Calculations on the reaction Si-C + CH3OH → Si-OCH3 + H-C of one molecule with one Si-C bond in amorphous SiOCN with 11% H (modelled as Si40O40N18C10H14) (at one 1.86 Å bond picked as typical, with the attacked Si bonded to 2 O, 1 N and 1 C, and the leaving C to 2 H and 2 Si at angles of 109°, 110° and 112° to the bond, with the molecule beside it, before it reacts) with r²SCAN+rVV10 (remark: the glass is a bond-switching model) yield an attacked-Si Bader charge of 3.12 e, a net Bader charge on the departing C of -1.48 e, a Bader charge on the O atom of the molecule of -1.18 e and a QTAIM charge of the transferred H atom of 0.62 e.
Calculations on Co_i in amorphous Ga2O3 (charge state +2, E_F at midgap, averaged over the lowest-energy site of each cell) with PBEsol on r²SCAN geometries (remark: not checked against measurements; a learned potential made the glass; this method may prefer other sites) yield an incorporation energy with respect to bulk Co of -0.75 eV and a solution energy relative to a free Co atom of -6.57 eV.
With r²SCAN+rVV10, we obtain for the reaction N2H4(g) → NH2* + NH2* (dissociative adsorption; NH2 goes to the Al atom and NH2 to the N atom) at two top atoms that face each other across a trough (bare Al and bare N) on clean AlN(10-10) slab (1.23 nm² supercell) (remark: this method missed its lab check on barriers) an E(TS) − E(adsorbed reactants) of 2.56 eV, an energy of the transition state with respect to the infinitely separated reactants of -0.20 eV and a backward energy barrier of 2.07 eV.
With DFT (PBEsol), we obtain for the band of the rock of NH2 bonded to Si (mixed with the twist of NH2 bonded to Hf and Si; the higher in wavenumber of 2 such; one mode per cell) at the reacting site after the step N-H* + N-Hf(NH2)3* → (N)2Hf(NH2)2* + NH3 (earlier: HfCl4 binds at N-H and loses Cl as HCl, then NH3 replaces the grafted group's Cl with NH2, releasing HCl (three times)) on β-Si3N4(0001) with 6.0 NH2/nm² and 6.0 NH/nm² (cell area 1.5 nm²) (remark: not checked against measurements; the product may have lower forms; rough, from few k-points) an infrared intensity per cell, sum of the two in-plane polarizations of 110 km/mol.